Calculated properties

When the tantalum vanadium sulfide TaVS5 (Cmcm) (6 GPa) is calculated with rev-vdW-DF2, the electronic DOS in a window of about ±0.4 eV centered on the Fermi energy is 0.505 states/eV per atom.